Crystal	Symmetry	Theory	Result
orthorhombic CsScUSe₅	#63	r2SCAN+rVV10	electron effective mass for density of states calculations 5.4 mₑ; electron effective density of states (Nc) at 300 K 3.1e+20 cm^-3; energy separation to the next conduction band of the same spin 0.00 eV; effective hole mass 27 mₑ; effective hole mass for density of states calculations 12 mₑ; effective density of states for holes at T = 300 K 1.1e+21 cm^-3
Sr2YCu3O6	P4/mmm	r²SCAN	electron effective mass for density of states calculations 2.2 mₑ; electron effective density of states (Nc) at 300 K 8e+19 cm^-3; energy separation to the next conduction band of the same spin 0.00 eV; effective hole mass 0.67 mₑ; effective hole mass for density of states calculations 3.3 mₑ; effective density of states for holes at T = 300 K 1.5e+20 cm^-3
monoclinic Cs₃RhCl₆	#12	r2SCAN+rVV10	electron effective mass for density of states calculations 3.6 mₑ; electron effective density of states (Nc) at 300 K 1.7e+20 cm^-3; ΔE to next CB 0.01 eV; effective hole mass 13 mₑ; effective hole mass for density of states calculations 19 mₑ; effective density of states for holes at T = 300 K 2e+21 cm^-3
rhombohedral RbH₃Cl₄	#167	r²SCAN	electron effective mass for density of states calculations 0.46 mₑ; electron effective density of states (Nc) at 300 K 7.9e+18 cm^-3; ΔE to next CB 1.14 eV; effective hole mass 12 mₑ; effective hole mass for density of states calculations 22 mₑ; effective density of states for holes at T = 300 K 2.5e+21 cm^-3
orthorhombic BaLu₂O₄	#62	r²SCAN	electron effective mass for density of states calculations 0.68 mₑ; electron effective density of states (Nc) at 300 K 1.4e+19 cm^-3; ΔE to next CB 0.42 eV; effective hole mass 2.8 mₑ; effective hole mass for density of states calculations 3.4 mₑ; effective density of states for holes at T = 300 K 1.6e+20 cm^-3
trigonal Bi₂Sn₂S₅	#164	r2SCAN+rVV10	electron effective mass for density of states calculations 0.53 mₑ; electron effective density of states (Nc) at 300 K 9.8e+18 cm^-3; ΔE to next CB 0.77 eV; effective hole mass 0.57 mₑ; effective hole mass for density of states calculations 2.2 mₑ; effective density of states for holes at T = 300 K 8.1e+19 cm^-3
rhombohedral LuSF	#166	r²SCAN	electron effective mass for density of states calculations 1.4 mₑ; electron effective density of states (Nc) at 300 K 4.1e+19 cm^-3; ΔE to next CB 2.04 eV; effective hole mass 0.80 mₑ; effective hole mass for density of states calculations 1.4 mₑ; effective density of states for holes at T = 300 K 4.1e+19 cm^-3
KNaOsO4	I-4	r²SCAN	electron effective mass for density of states calculations 3.2 mₑ; electron effective density of states (Nc) at 300 K 1.4e+20 cm^-3; ΔE to next CB 0.55 eV; effective hole mass 17 mₑ; effective hole mass for density of states calculations 23 mₑ; effective density of states for holes at T = 300 K 2.7e+21 cm^-3